We ran DFT-PBEsol on TiCr2 (space group Fd-3m) (remark: without LO-TO splitting) and found that its highest zone-center phonon frequency is 424 cm⁻¹.
When MgSnS₂ (space group P6₃mc, #186) is calculated with r2SCAN+rVV10, the lattice constant a is 3.942 Å, the lattice constant c is 14.79 Å, the density is 3.458 g/cm³ and the mean distance to the nearest neighbour is 2.511 Å.
When Ti8Mo2NiPt (space group I4/mmm) is calculated with DFT (LDA) (remark: doubtful: it includes the strain energy of another functional's geometry), the formation energy is -0.28 eV per atom.
When NaInCl₄ (space group I-4, #82) is calculated with DFT (r2SCAN) (remark: doubtful: two programs disagree under PBEsol), the volume is 33.5 Å³ per atom.
We ran PBEsol+SOC on FrLiHgS₂ (space group I-4m2, #119) (remark: doubtful: it includes the strain energy of another functional's geometry) and found that its formation energy is -0.91 eV per atom.
We ran DFT-PBEsol on InNbO₄ (space group P2/c, #13) and found that its formation energy is -2.31 eV per atom.
We ran WC on Cd2GeSiAsP3 (space group P1) (remark: doubtful: it includes the strain energy of another functional's geometry) and found that its energy of mixing from Cd2GeSiP4 and Cd2GeSiAs4 in the I-4 structure is 3.142 meV/atom.
When BaPb₃Se₄ (space group Cmmm, #65) is calculated with hybrid DFT (HSE06), the calculated smallest direct gap is 1.294 eV.
We ran DFT (LDA) on ZrNiGe (space group P6₃mc, #186) and found that its volume is 15.3 Å³ per atom.
When YRu₂Ga₂C (space group P4/mmm, #123) is calculated with DFT-PBEsol, the formation energy is -0.44 eV per atom.
We ran DFT-PBEsol on TiNbMo₆ (space group P4/mmm, #123) (remark: without LO-TO splitting) and found that its highest zone-center phonon frequency is 299 cm⁻¹.
When Cs₄TlI₄Cl (space group I4, #79) (+1.6% [100] uniaxial strain) is calculated with PET-OMAD-S (machine-learned potential), the energy relative to the unstrained cell is 0.583 meV/atom and the uniaxial stress, positive in tension is 0.226 GPa.